Task: estimate the r²SCAN result for an extra C atom in amorphous Ta4N (in one cell, at the highest saddle of the easiest endless path, with nearby atoms Ta 2.01, Ta 2.02, Ta 2.11, Ta 2.20 Å away, without zero-point energy) (remark: not checked against measurements; a cell of the glass isn't fully settled; the settled glass's own saddles weren't calculated, which makes the barrier unsure; a most stable site has a host atom moved to another place, and a lower one may have been missed; for H in metallic glasses such barriers are mostly above the measured ones; a learned potential made the glass).
Answer: E_a for diffusion 2.38 eV

Task: estimate the r²SCAN result for one additional S atom incorporated in an amorphous Ti42Si8N50 matrix (in one cell, at the highest saddle of the easiest endless path, with nearby atoms N 2.07, Si 2.14, Ti 2.29, Ti 2.55 Å away, without zero-point energy) (remark: not checked against measurements; a cell of the glass isn't fully settled; the settled glass's own saddles weren't calculated, which makes the barrier unsure; a most stable site has a host atom moved to another place, and a lower one may have been missed; for H in metallic glasses such barriers are mostly above the measured ones; a learned potential made the glass).
Answer: E_a for diffusion 3.20 eV

Q: What does RPBE on rescaled r2SCAN geometries give for one additional F atom incorporated in an amorphous Ru70Ta30 matrix (in one cell, at the highest saddle of the easiest endless path, with nearby atoms Ru 2.10, Ru 2.19, Ru 2.40, Ta 2.45, Ta 2.46, Ru 2.54 Å away, without zero-point energy) (remark: not checked against measurements; a most stable site has a host atom moved to another place, and a lower one may have been missed; for H in metallic glasses such barriers are mostly above the measured ones; a learned potential made the glass)?
A: The E_a for diffusion is 1.98 eV.

Task: estimate the PBEsol on rescaled r2SCAN geometries result for an extra Cl atom in amorphous Ru72B28 (in one cell, at the highest saddle of the easiest endless path, with nearby atoms Ru 2.16, Ru 2.16, Ru 2.19, Ru 2.67 Å away, without zero-point energy) (remark: not checked against measurements; a most stable site has a host atom moved to another place, and a lower one may have been missed; one hop may have a higher saddle; for H in metallic glasses such barriers are mostly above the measured ones; a learned potential made the glass).
Answer: E_a for diffusion 2.88 eV